Simulation summary

With DD-PBE0 + transition-state theory with r²SCAN prefactors, we obtain for H_i in amorphous InGaZnO₄ with a low mass density of 4.75 g/cm³ (per-site values, averaged) (remark: a learned potential made the glass; not checked against measurements; in r2SCAN it would probably ionise first at some sites) a log10 hopping rate [s⁻¹], easiest (lowest-E_a) H hop among metals, charge -1, 100 °C of 3.3, a log10 hopping rate [s⁻¹], easiest (lowest-E_a) H hop among metals, charge -1, 250 °C of 6.1 and a log10 hopping rate [s⁻¹], easiest (lowest-E_a) H hop among metals, charge -1, 400 °C of 7.6.